Crystal & Symmetry & Method & Result \\
\hline
TaWGe4 & P4/mmm & DFT-r2SCAN & lowest optical phonon at the zone centre (negative if imaginary) 121.1 cm⁻¹ \\
WSi2Ru & Fm-3m, No. 225 & DFT-r2SCAN & volume 13 Å³/atom \\